Simulation summary

Within HSE06, substitutional Cd on the Zr site in monoclinic ZrO2 (charge -1, spin 1/2, about C1 symmetry, nucleus: Zr with 7 O at 2.06 to 2.29 Å, 2.15 Å from the atom with the most spin) (remark: this charge is never the stable one) is found to have a ⁹¹Zr quadrupole coupling constant CQ of 27.2 MHz, an electric field gradient asymmetry parameter of 0.48, a net unpaired spin inside the atomic Voronoi polyhedron of -0.009 electrons, an atomic s spin population ρs (PAW sphere) of -0.002 electrons, a p-projected spin magnetization within the atom's PAW sphere of -0.001 electrons and an integrated d spin density inside the atomic PAW sphere of -0.007 electrons.